Simulation summary

We ran r2SCAN on the (001) surface of Sr2Cu2ZnO2S2 [I4/mmm] (ending in half a plane of Cu over S) and found that its calculated surface gap is 1.28 eV.